When La2NbO4 in R-3m is calculated with DFT-r2SCAN (remark: the magnetic order is undecided), the max. atomic moment is 0.06 μB, the saturation magnetisation μ_0M_s is 0.03 T and the unsigned degree of spin polarisation at EF is 73 %.
We ran r2SCAN+U on Cr₂NbO₆ in #13 (remark: the magnetic order is undecided) and found that its max. atomic moment is 2.40 μB, its saturation magnetisation μ_0M_s is 0.23 T, its unsigned degree of spin polarisation at EF is 100 % and its energy of the lowest non-ferromagnetic order relative to the ferromagnetic state is -2 meV per magnetic atom.
When Mn2WO7 in C2/m is calculated with r2SCAN+U+rVV10, the max. atomic moment is 2.65 μB, the saturation magnetisation μ_0M_s is 0.00 T and the energy of the lowest non-ferromagnetic order relative to the ferromagnetic state is -5 meV per magnetic atom.
We ran r2SCAN+U+rVV10 on CoWO₃(SeO₄) in #2 and found that its max. atomic moment is 2.59 μB, its saturation magnetisation μ_0M_s is 0.00 T and its energy of the lowest non-ferromagnetic order relative to the ferromagnetic state is -1 meV per magnetic atom.
When YNiTiS₅ in #12 is calculated with r2SCAN+rVV10, the max. atomic moment is 1.16 μB, the saturation magnetisation μ_0M_s is 0.01 T and the unsigned degree of spin polarisation at EF is 34 %.
When Hf₅ZrNb₂Mn₁₁ in #6 is calculated with DFT-r2SCAN (remark: the magnetic order is undecided), the max. atomic moment is 3.18 μB, the saturation magnetisation μ_0M_s is 0.07 T and the unsigned degree of spin polarisation at EF is 6 %.
When FeScTaO5 in Cmc21 is calculated with r2SCAN+U, the max. atomic moment is 3.40 μB and the energy of the lowest non-ferromagnetic order relative to the ferromagnetic state is -20 meV per magnetic atom.
When NiFeVO₄ in #74 is calculated with r2SCAN+U (remark: the magnetic order is undecided), the max. atomic moment is 3.42 μB, the saturation magnetisation μ_0M_s is 0.79 T and the energy of the lowest non-ferromagnetic order relative to the ferromagnetic state is -22.7 meV per magnetic atom. When NiFeVO4 (spinel, Fd-3m) is measured, the saturation moment per atom is 0.1 μB (0 K).
When Y₂Ti₂Si₃ in #166 is calculated with DFT-r2SCAN, the max. atomic moment is 0.91 μB, the saturation magnetisation μ_0M_s is 0.21 T, the unsigned degree of spin polarisation at EF is 3 % and the energy of the lowest non-ferromagnetic order relative to the ferromagnetic state is 12 meV per magnetic atom.
When NiMnS2 in P63mc is calculated with r2SCAN+rVV10, the max. atomic moment is 4.15 μB, the saturation magnetisation μ_0M_s is 0.57 T and the energy of the lowest non-ferromagnetic order relative to the ferromagnetic state is 51 meV per magnetic atom.
When Mn₃TiN₃ in #36 is calculated with DFT-r2SCAN, the max. atomic moment is 3.48 μB, the saturation magnetisation μ_0M_s is 0.00 T and the unsigned degree of spin polarisation at EF is 0.00 %.
We ran r2SCAN+rVV10 on Bi₂NiS₄ in #12 and found that its max. atomic moment is 1.42 μB, its saturation magnetisation μ_0M_s is 0.00 T and its energy of the lowest non-ferromagnetic order relative to the ferromagnetic state is -22.2 meV per magnetic atom.
We ran r2SCAN+rVV10 on Ru₂InSb₅ in #123 (remark: the magnetic order is undecided) and found that its max. atomic moment is 0.72 μB, its saturation magnetisation μ_0M_s is 0.00 T, its unsigned degree of spin polarisation at EF is 0.00 % and its energy of the lowest non-ferromagnetic order relative to the ferromagnetic state is -3 meV per magnetic atom.
We ran DFT-r2SCAN on ThCr₂Si₂C in #123 (remark: the magnetic order is undecided) and found that its max. atomic moment is 1.40 μB, its saturation magnetisation μ_0M_s is 0.00 T, its unsigned degree of spin polarisation at EF is 0.00 % and its energy of the lowest non-ferromagnetic order relative to the ferromagnetic state is -1 meV per magnetic atom.
We ran r2SCAN+U on LaCu₃Ta₂Tc₂O₁₂ in #201 and found that its max. atomic moment is 1.59 μB, its saturation magnetisation μ_0M_s is 0.00 T and its energy of the lowest non-ferromagnetic order relative to the ferromagnetic state is -59 meV per magnetic atom.
When TiGeNbTe₄ in #6 is calculated with r2SCAN+rVV10, the max. atomic moment is 0.46 μB, the saturation magnetisation μ_0M_s is 0.00 T, the unsigned degree of spin polarisation at EF is 0.00 % and the energy of the lowest non-ferromagnetic order relative to the ferromagnetic state is -12 meV per magnetic atom.